Formula; Space group; Method; Result
Ag2 As1 Se4 Tl1; I222; r2SCAN+rVV10; "unsigned quadrupole coupling constant (QCC) of As 7.48 MHz; highest nuclear quadrupole resonance frequency of arsenic 3.89 MHz; EFG tensor eigenvalue Vzz for Se 45.8 ×10²¹ V/m²; selenium electric field gradient (EFG) asymmetry parameter 0.37"
AgSnAsS4; Imma; DFT (r2SCAN); "unsigned quadrupole coupling constant (QCC) of As 7.80 MHz; highest nuclear quadrupole resonance frequency of arsenic 4.00 MHz"
Cl6 Hf1 Na1 Tl1; P-31c; r2SCAN+rVV10; "unsigned quadrupole coupling constant (QCC) of Cl 13.2 MHz; highest nuclear quadrupole resonance frequency of chlorine 6.68 MHz"
Ni2PtCu; Cmmm; DFT (r2SCAN); "unsigned quadrupole coupling constant (QCC) of Cu 9.87 MHz; highest nuclear quadrupole resonance frequency of copper 5.05 MHz"